formula	symmetry	case	functional	remark	result
Rh	Fm-3m	free-standing 1.1 nm thick (111) film, 5 atomic layers, with 8 F atoms/nm² adsorbed in an ordered layer on the top face, 300 K, current along [10-1]	PBEsol on rescaled r2SCAN geometries	not checked against measurements	conductance per unit width in the ballistic limit 21.4 G₀/nm; Sharvin conductance per unit area 1.52 ×10¹⁵ S/m²; ballistic conductance per unit area normalised by its bulk value 0.652; conductivity ratio σ/σ_bulk assuming equal, constant relaxation times 0.465
hexagonal TaN	P-6m2, no. 187	isolated 1.76 nm thick (11-20) slab, 12 monolayers, 300 K, transport along [0001]	r²SCAN	not checked against measurements; magnetic here, unlike the bulk, perhaps spuriously	conductance per unit width in the ballistic limit 5.49 G₀/nm; Sharvin conductance per unit area 0.241 ×10¹⁵ S/m²; ballistic conductance per unit area normalised by its bulk value 10.2; conductivity ratio σ/σ_bulk assuming equal, constant relaxation times 9.99; majority-spin fraction of the ballistic conductance 53 %
cubic CoAl	Pm-3m, no. 221	isolated 2.96 nm thick (100) slab, 21-atomic-layer slab, Al termination on both surfaces, 300 K, current ∥ [010]	PBEsol	not checked against measurements	conductance per unit width in the ballistic limit 20.1 G₀/nm; Sharvin conductance per unit area 0.526 ×10¹⁵ S/m²; ballistic conductance per unit area normalised by its bulk value 1.08; conductivity ratio σ/σ_bulk assuming equal, constant relaxation times 1.03; majority-spin fraction of the ballistic conductance 60 %
orthorhombic TiSi₂	Cmcm, no. 63	isolated 0.46 nm thick (110) slab, atomic layers: 8, termination: Si on both faces, as-cut spacing to next Si layer: 0.40 Å, temperature: 300 K, transport direction: [001]	r²SCAN	not checked against measurements	ballistic conductance per unit width at E − EF = -0.2 eV 2.32 G₀/nm; ballistic conductance per unit width at E − EF = -0.1 eV 3.32 G₀/nm; ballistic conductance per unit width at E − EF = +0.1 eV 4.90 G₀/nm; ballistic conductance per unit width at E − EF = +0.2 eV 4.66 G₀/nm
CoSi	P213	free-standing 0.44 nm thick (100) film, 8 atomic layers, both faces Co/Si-terminated and cut 1.32 Å above the next Co/Si layer, 300 K, current along the more conductive in-plane <100> axis	RPBE on rescaled r2SCAN geometries	not checked against measurements; functionals differ widely on its moments	conductance per unit width in the ballistic limit 3.05 G₀/nm; Sharvin conductance per unit area 0.530 ×10¹⁵ S/m²; ballistic conductance per unit area normalised by its bulk value 7.04; conductivity ratio σ/σ_bulk assuming equal, constant relaxation times 8.66; majority-spin fraction of the ballistic conductance 53 %
cubic Pt	Fm-3m, no. 225	isolated 0.78 nm thick (100) slab, 4 monolayers, 300 K, transport along [001]	r2SCAN on rescaled PBEsol geometries	not checked against measurements	conductance per unit width in the ballistic limit 14.3 G₀/nm; Sharvin conductance per unit area 1.41 ×10¹⁵ S/m²; ballistic conductance per unit area normalised by its bulk value 0.682; conductivity ratio σ/σ_bulk assuming equal, constant relaxation times 0.515
cubic Ta	Im-3m, no. 229	isolated 1.81 nm thick (111) slab, 19 monolayers, 300 K, transport along [1-21]	PBEsol + non-self-consistent spin-orbit coupling on rescaled r2SCAN geometries	not checked against measurements; functionals differ widely on its moments	ballistic conductance per unit width at E − EF = -0.2 eV 17.1 G₀/nm; ballistic conductance per unit width at E − EF = -0.1 eV 15.8 G₀/nm; ballistic conductance per unit width at E − EF = +0.1 eV 14.3 G₀/nm; ballistic conductance per unit width at E − EF = +0.2 eV 14.2 G₀/nm
cubic Ir	Fm-3m, no. 225	isolated 0.77 nm thick (100) slab, 4 monolayers, 300 K, transport along [001]	RPBE on rescaled r2SCAN geometries	not checked against measurements	conductance per unit width in the ballistic limit 22.1 G₀/nm; Sharvin conductance per unit area 2.20 ×10¹⁵ S/m²; ballistic conductance per unit area normalised by its bulk value 1.09; conductivity ratio σ/σ_bulk assuming equal, constant relaxation times 0.761
tetragonal MoSi₂	I4/mmm, no. 139	isolated 0.68 nm thick (110) slab, 3 layers of atoms, upper face decorated with ordered hydrogen adatoms (5.6 nm⁻²), J ∥ [1-1-1], T = 300 K	PBEsol on rescaled r2SCAN geometries	not checked against measurements	ballistic conductance per unit width at E − EF = -0.2 eV 6.49 G₀/nm; ballistic conductance per unit width at E − EF = -0.1 eV 4.17 G₀/nm; ballistic conductance per unit width at E − EF = +0.1 eV 4.46 G₀/nm; ballistic conductance per unit width at E − EF = +0.2 eV 5.03 G₀/nm
cubic NiAl	Pm-3m, no. 221	isolated 1.29 nm thick (100) slab, conduction along [011] at 300 K, ordered array of 6.1 fluorine adatoms per nm² on the upper face of 9 atomic layers ending in aluminum on both sides	r²SCAN	not checked against measurements	conductance per unit width in the ballistic limit 16.1 G₀/nm; Sharvin conductance per unit area 0.968 ×10¹⁵ S/m²; ballistic conductance per unit area normalised by its bulk value 0.941; conductivity ratio σ/σ_bulk assuming equal, constant relaxation times 0.855; ballistic conductance ratio G/G_clean (same crystallographic direction) 1.02
Al3Sc	Pm-3m	free-standing 1.3 nm thick (110) film, 9 atomic layers, both faces Al-terminated, 300 K, current along [1-10]	r²SCAN	not checked against measurements	ballistic conductance per unit width at E − EF = -0.2 eV 7.09 G₀/nm; ballistic conductance per unit width at E − EF = -0.1 eV 7.95 G₀/nm; ballistic conductance per unit width at E − EF = +0.1 eV 7.13 G₀/nm; ballistic conductance per unit width at E − EF = +0.2 eV 6.60 G₀/nm
NiSi	Pnma	free-standing 0.67 nm thick (010) film, 4 atomic layers, with 3.5 F atoms/nm² adsorbed in an ordered layer on the top face, 300 K, current along [001]	RPBE on rescaled r2SCAN geometries	not checked against measurements	ballistic conductance per unit width at E − EF = -0.2 eV 3.33 G₀/nm; ballistic conductance per unit width at E − EF = -0.1 eV 2.95 G₀/nm; ballistic conductance per unit width at E − EF = +0.1 eV 3.17 G₀/nm; ballistic conductance per unit width at E − EF = +0.2 eV 3.73 G₀/nm